## Sc2BC2 (space group I4/mmm), under biaxial strain of +1.5% in the (001) plane
GGA-PBEsol results
average volume per atom: 12 Å³ per atom

## CoNi2Sn3 (space group P-3m1)
r²SCAN results
elastic modulus C33: 146.8 GPa
elastic modulus C44: 23.20 GPa
Poisson's ratio ν_H in the Hill approximation: 0.447
longitudinal wave speed c_L in a polycrystal: 3.970 km/s
v_t (polycrystal): 1.232 km/s
θ_D from elastic constants: 167.7 K

## WMo2Ru3 (space group P-6m2)
SevenNet-0 (machine-learned potential) results
formation energy from the elements: 0.0 eV per atom

## PbZn3SSe3 (space group P3m1)
GGA-PBEsol results
effective mass of electrons: 0.74 mₑ

## EuAgSF (space group P4/nmm)
MGGAC results
remark: doubtful: the average over energy may be far from the value at the Fermi level itself, and can even change the other way
density of states N(E) averaged over approximately E_F ± 0.2 eV: 1.303 states/eV per atom

## Ti4PtGa (space group I422), in the unit cell of Zr4PtGa
MS-B86bl results
density of states N(E) averaged over approximately E_F ± 0.2 eV: 1.851 states/eV per atom

## In6GaAlN8 (space group P3m1)
GGA-PBEsol results
effective mass of electrons: 0.05 mₑ

## Mo8Cr (space group I4/mmm), under biaxial strain of -1% in the (001) plane
GGA-PBEsol results
calculated band-gap energy: 0.0 eV

## Zr3Ta3Ir2 (space group Pmm2)
MS-PBEl results
calculated band-gap energy: 0.0 eV

## VTi2Si2C5 (space group P3m1), under biaxial strain of +3% in the (11-20) plane
HSE results
remark: doubtful: the cells may be in different spin or electronic states, so their differences needn't come from the stated change
net magnetization: 0.1 μB/atom

## CaB2GeO6 (space group R-3)
r²SCAN results
compression modulus: 143 GPa

## LiYbTe2 (space group Imma)
PET-OMat-S (machine-learned potential) results
compression modulus: 39 GPa

## Ca6In2O (space group Fm-3m), +2% biaxial strain in the (110) plane
r2SCAN+D3(BJ)-ATM results
average volume per atom: 28 Å³ per atom

## HgSnGePAs (space group Pm)
r2SCAN+rVV10 results
average volume per atom: 25 Å³ per atom

## Ba2Pt4GeSb3 (space group P-4m2), +2.4% biaxial strain in the (110) plane
r²SCAN results
remark: doubtful
density of states N(E) averaged over approximately E_F ± 0.2 eV: 0.551 states/eV per atom

## Pb2AlNbO6 (space group Fm-3m)
HSE results
elastic modulus C44: 118.2 GPa
Poisson's ratio ν_H in the Hill approximation: 0.278
longitudinal wave speed c_L in a polycrystal: 6.060 km/s
v_t (polycrystal): 3.361 km/s
θ_D from elastic constants: 487.1 K